Computed values

When the reaction of Al(C2H5)2(OH) with H2O to form Al(C2H5)(OH)2 and C2H6 in the gas phase is calculated with PW6B95-D3(BJ)//ωB97X-D3(BJ), the reaction enthalpy at 298 K is -151.8 kJ/mol.
When the etch step (*Ge)Ge(OH)3 + HF(g) → *GeH + GeF(OH)3(g) (HF breaking the last Ge-Ge back bond; once the site has reacted with 2 H2O) on Ge(100)(2×1) with two H atoms per dimer (one on each Ge) (in-plane cell area of 1.28 nm²) is calculated with transition-state theory on HSE06-D3(BJ)//r²SCAN+rVV10 (remark: r2SCAN+rVV10 missed its lab check on barriers), the log10 of the rate of crossing the barrier in s⁻¹ (from the gas at 1 Torr, per free site, 25 °C) is -22.3, the log10 of the rate of crossing the barrier in s⁻¹ (from the gas at 1 Torr, per free site, 250 °C) is -11.6, the log10 of the rate of crossing the barrier in s⁻¹ (from the gas at 1 Torr, per free site, 600 °C) is -5.8, the log10 of the rate constant of crossing the barrier in s⁻¹ (from the adsorbed state, 25 °C) is -20.0, the log10 of the rate constant of crossing the barrier in s⁻¹ (from the adsorbed state, 250 °C) is -5.9 and the log10 of the rate constant of crossing the barrier in s⁻¹ (from the adsorbed state, 600 °C) is 1.7.
When the band of the Ge-H stretch of GeH bonded to Ge and two Si (one mode per cell) at the reacting site before the step Si-H* + Hf(NEtMe)4 → Si-Hf(NEtMe)3* + HNEtMe on H/Si0.5Ge0.5(100)-(2×1) with two H per dimer (one on each atom) (simulation cell of 1.2 nm²) is calculated with GGA-PBEsol (remark: one random arrangement of the alloy), the harmonic wavenumber is 2007 cm-1.
When the band of the Si-H stretch of SiH bonded to three Si (one mode per cell) at the reacting site after the step Si2H6(g) → SiH3* + SiH3* (at two bonded surface atoms (bare Si and bare Ge)) on Si(110) surface with all other sites capped by H (simulation cell of 1.3 nm²) is calculated with r²SCAN+rVV10 (remark: not checked against measurements; the product may have lower forms), the infrared intensity (per cell, field normal to the surface) is 6.8 km/mol.